Simulation summary

Within r²SCAN, the (102) facet of V₄MnFe₃ intermetallic in #123 is found to have an E_surf of 2.74 J/m².
The (010) facet of VCo₃Pd₂ intermetallic in #12 was studied in PBEsol, where its E_surf equals 2.11 J/m².
The (0001) facet of Fe₂Co₃Ge (iron cobalt germanide) in #164 was studied in r²SCAN, where its E_surf equals 2.17 J/m².
The (001) facet of TiCrMnC (titanium chromium manganese carbide) in #129 was studied in r²SCAN, where its E_surf equals 2.46 J/m².
The (001) surface of Zr2TaNb2Mn6Fe2Al2 in I-4 was studied in r²SCAN, where its E_surf equals 2.35 J/m².
Within r²SCAN, the (110) facet of TaMnCo₂ intermetallic in #225 is found to have an E_surf of 2.81 J/m².
The (110) facet of BeMn₈SiB₁₀O₂₄Te₂ in #81 was studied in r²SCAN+U, where its E_surf equals 1.06 J/m².
Within r²SCAN, the (01-13) surface of BeSiN2 in P3m1 (remark: may be polar) is found to have an E_surf of 1.98 J/m².
The (100) facet of Hf₅MnSb₂ (hafnium manganese antimonide) in #140 was studied in r²SCAN, where its E_surf equals 1.27 J/m².
Within r²SCAN, the (111) surface of Na2Mg3Pb2 in P42/mcm is found to have an E_surf of 0.42 J/m².
Within r²SCAN+rVV10, the (001) facet of tetragonal MnCuAs in #129 is found to have an E_surf of 0.89 J/m².
Within r²SCAN, the (112̄0) facet of ZnGaAlAs₂S in #156 is found to have an E_surf of 0.68 J/m².
Within r²SCAN+rVV10, the (10-13) surface of MnBi2 in P-3m1 is found to have an E_surf of 0.39 J/m².
The (001) facet of ordered PbZr₀.₅Ti₀.₅O₃ in #99 was studied in r²SCAN, where its E_surf equals 0.72 J/m².
Within r²SCAN, the (112̄1) facet of Ni₂SbTe in #187 (spin-paired calculation) is found to have an E_surf of 0.68 J/m².
The (310) facet of MgAl₂S₄ (magnesium aluminum sulfide) in #227 was studied in r²SCAN, where its E_surf equals 0.60 J/m².
Within r²SCAN+rVV10, the (310) facet of NaCuTe (sodium copper telluride) in #216 is found to have an E_surf of 0.40 J/m².
Within r²SCAN, the (011̄2) facet of Zr₆Nb₃C₂N₇ in #166 is found to have an E_surf of 2.08 J/m².
Within r²SCAN, the (101̄0) facet of NaAlTe₂ (sodium aluminum telluride) in #152 is found to have an E_surf of 0.30 J/m².
Within r²SCAN, the (201) surface of Co2(CN2)N in P-4m2 is found to have an E_surf of 0.93 J/m².
The (101) facet of ZnAl₂Se₄ (zinc aluminum selenide) in #82 was studied in r²SCAN (remark: may be polar), where its E_surf equals 0.53 J/m².
Within r²SCAN+rVV10, the (011) surface of AuRe3Se4 in P-1 is found to have an E_surf of 0.47 J/m².
The (100) facet of CdTe (cadmium telluride) in #61 was studied in r²SCAN+rVV10, where its E_surf equals 0.26 J/m².
Within r²SCAN, the (001) surface of Sr4Tc5O15 in P4/m is found to have an E_surf of 1.19 J/m².